DFT results

a (101̄0)-oriented SrCaMg₄ surface [P6₃mc] (thickness t = 16.5 Å) was studied in DFT-r2SCAN, where its vacuum work function equals 3.01 eV.
Within DFT-PBE, a neutral V_O center (next to 2 Ta) in K₂TaNbO₆ [P4mm] (30-atom supercell) is found to have a mean outward displacement of first-shell atoms from the defect site of 0.133 Å and a largest displacement magnitude among host-lattice atoms of 0.167 Å.
Experimentally, BN (cubic, F-43m) has an electron affinity of -0.3 eV. Within DFT-PBEsol, a (112̄0)-oriented w-boron nitride surface [P6₃mc] (thickness t = 6.4 Å) is found to have a CBM depth below vacuum of 2.97 eV.
Within rigid-ion Morse (force field), Ba3SrZr4O12 [Im-3m] is found to have a bulk elastic modulus of 180 GPa.
Within DFT (LDA), a neutral Ge vacancy in Pt6Ge2Si [P31m] (27-atom cell) is found to have a mean outward displacement of first-shell atoms from the defect site of -0.080 Å and a largest displacement magnitude among host-lattice atoms of 0.527 Å.
a (110)-oriented ScVSi₄ surface [F222] (thickness t = 4.2 Å) was studied in vdW-DF-C09, where its vacuum work function equals 3.88 eV.
Within DFT-PBEsol, HfNbS₄ [P2/m] (remark: doubtful: it includes the strain energy of another functional's geometry) is found to have an E_f of -1.32 eV atom⁻¹.
a (010)-oriented K₄HfCS₆ surface [Imm2] (thickness t = 17.0 Å) was studied in rSCAN, where its valence band maximum below the vacuum level equals 4.83 eV.
Within PET-MAD-S 1.6 (machine-learned potential), a (112̄0)-oriented LiGeSi surface [R3m] (thickness t = 9.7 Å) is found to have an E_surf of 1.08 J/m².
Within DFT-r2SCAN, a S_F center in elpasolite cesium sodium yttrium fluoride [Fm3̄m] (with 8.33% sulfur) is found to have an avg. dopant–NN distance (2 neighbors) of 2.683 Å and a change in average atomic volume of 8.613 %.
Within DFT-r2SCAN, a neutral Te vacancy (4-fold site) in AgCrTe2 [R3m] (28-atom cell) is found to have a net magnetic moment of the simulation cell (spin only) of 23 μ_B and a largest local spin magnetic moment μ_spin of 3.525 μ_B.
Within PET-OMAD-S (machine-learned potential), a (112̄0)-oriented 2H-zinc sulfide surface (thickness t = 9.5 Å) is found to have an E_surf of 0.46 J/m².